[r²SCAN] orthorhombic La₃SiC₂O₉F₃ (Amm2) (remark: doubtful: the cell and its end members may not have kept one structure): ΔE_mix vs. P-62m LaCO₃F and P-62m LaSiO₃F = 13.70 meV/atom